formula & case & functional & remark & reaction energy from the separated reactants to the adsorbed products [eV] & overall reaction energy, separated reactants to separated products [eV] \\
\hline
OH-terminated wz-CoO(0001), 5.7 bridge-bonded OH per nm², a model for cobalt's native oxide & reaction Ru(EtCp)2 → C14H17Ru* + H* (by C-H scission, and then H2O leaves to the gas; Ru(EtCp)2 = bis(ethylcyclopentadienyl)ruthenium) at a full inhibitor layer of acetylacetone (enol) (bound by Hacac + OH* → C5H7O2* + H2O; 2.8 per nm²), 1.40 nm² surface unit cell & HSE06-D3(BJ)//r2SCAN+rVV10 & not checked against measurements; other bonds change too & 1.64 & 2.49 \\